With PBEsol+D3(BJ), we obtain for SnGeSi2O8 in P3 (under an applied pressure of 6 GPa) (remark: doubtful) a hole mass (harmonic mean over directions) of 1.346 m_e.
With PET-OMat-S+D3(BJ) (machine-learned potential), we obtain for B6N5P in P-6m2 a lowest optical phonon at the zone centre (negative if imaginary) of -580.5 cm⁻¹.
With PBE, we obtain for In4ClBr3 in Cmmm a calculated smallest direct gap of 1.074 eV.
Calculations on HfSn3O8 in P2/m (+2.4% biaxial strain in the (001) plane) with PBE yield a mean electron mass of 0.20 m_e.
With PBE+U, we obtain for La4CuCoO8 in Cmmm an energy of formation of -3.07 eV/atom.
With PBE, we obtain for ScInGa2O6 in Cm ((001)-plane biaxial strain: +2%) an energy relative to the unstrained cell of 6.445 meV/atom and a mean in-plane stress, positive in tension of 4.429 GPa.
Calculations on Co4AgCu3 in I4/mmm with PBE yield an energy of formation of 0.28 eV/atom.
Calculations on GaAl2AsSb2 in P3m1 with SevenNet-0 (machine-learned potential) yield a lowest optical phonon at the zone centre (negative if imaginary) of 46.21 cm⁻¹.
Calculations on La2ZnNbO6 in P4/mmm with PBE yield a density of states within about 0.2 eV of the Fermi level of 0.388 states/eV per atom.
Calculations on Fe2Pd in P-6m2 with EAM (force field) (remark: without LO-TO splitting) yield a top optical phonon of 251 cm-1.
Calculations on Nb3VSe8 in P3m1 with PBE+D3(BJ) yield an energy of formation of -0.81 eV/atom.
With PBE, we obtain for a sheet of WO2 a lowest optical phonon at the zone centre (negative if imaginary) of 474.9 cm⁻¹.
With MACE-MPA-0 (machine-learned potential), we obtain for RbFe2S3 in Cmcm (-0.8% uniaxial strain along [100]) an energy relative to the unstrained cell of 0.199 meV/atom and a uniaxial stress, positive in tension of -0.360 GPa.
With HSE06@PBE, we obtain for H2PbAlO2F3 in P-1 ((001) biaxial strain, ε_∥ = +2.4%, ε_⊥ = 0) a calculated band gap of 5.84 eV.
With PET-MAD-S 1.6 (machine-learned potential), we obtain for Pb2ZrNbO6 in Fm-3m ((001) biaxial strain, ε_∥ = +2.4%, ε_⊥ = 0) an energy relative to the unstrained cell of 19.68 meV/atom and a mean in-plane stress, positive in tension of 8.945 GPa.
Calculations on AlSi2NbO8 in I-4m2 with MACE-MPA-0+D3(BJ) (machine-learned potential) yield a bulk modulus of 243 GPa.